Computed values

| Crystal | Space group | System | Functional | Remark | Lowest optical phonon at the zone centre (negative if imaginary) [cm⁻¹] |
|---|---|---|---|---|---|
| wurtzite ZnO | P63mc | -1.5% uniaxial strain along [11-20] | DFT-PBEsol | - | 86.22 |
| ZB GaAs | - | uniaxially strained by +4.5% along [110] | r2SCAN+rVV10 | - | 253.1 |
| InTlLi₂ | F4̄3m | - | PET-OMat-S (machine-learned potential) | - | 84.17 |
| CuTi | P6̄m2 | - | EAM (force field) | doubtful: it relaxed to a cell whose proportions differ from the given one's by over 8% | 116.9 |
| B₂NP | P3m1 | under biaxial strain of -1% in the (112̄0) plane | DFT-PBE | - | 269.3 |
| InAl3Se6 | Cm | - | MACE-MPA-0 (machine-learned potential) | - | 44.94 |
| NiCu₂Te₃ | P6̄m2 | - | SevenNet-0 (machine-learned potential) | - | -104.1 |
| CuAu-I ordered Ga₀.₅In₀.₅As | - | - | DFT-PBE | - | 59.65 |
| LiWO3 | Pm-3m | - | DFT-PBEsol | - | -187.9 |
| ZnW₆SiSe₆ | P6̄ | - | GFN1-xTB (tight binding) | - | -248.5 |
| BiBr₃ | - | sheet | DFT-PBE | - | 30.13 |
| hexagonal Na₃Sb | P6₃/mmc | - | DFT-PBEsol | - | 44.90 |